First-principles data

Compound, Space group, Case, Theory, Result
barium gallium niobium oxide (Ba₂GaNbO₆), P4/mmm, uniaxial [100] strain of -0.8%, DD-RSH-CAM, calculated smallest direct gap 3.488 eV
InSbS₃Se, P1, -, r2SCAN meta-GGA, volume 29.7 Å³ per atom